Calculated properties

Compound; System; Functional; Density of states within about 0.2 eV of the Fermi level [states/eV per atom]
C54 TiSi2; +3% uniaxial strain along [001]; MS2; 0.377